Crystal; Case; Theory; Remark; net Ir deposition per ALD cycle at 100 °C [atoms/nm²]; net Ir deposition per ALD cycle at 300 °C [atoms/nm²]; net Ir deposition per ALD cycle at 400 °C [atoms/nm²]
thermal ALD of Ir on Ir(211) from Ir(EtCp)(cod), then CH3OH; doses: 10 Pa for 2 s then 100 Pa for 10 s, with 5 s purges, cod: 1,5-cyclooctadiene; a mean-field microkinetic model on RPBE//rev-vdW-DF2 (worse than guessing on published processes); "this model missed its lab check; every site acts as a step edge in the model; the precursor already loosens a ligand as it lands; the model has no sink for the precursor's carbon, so any that stays limits growth; no growth of Ir, with solid C favoured; that may be false, as this functional puts deposition too far uphill"; 0.0076; 0.0083; 0.0082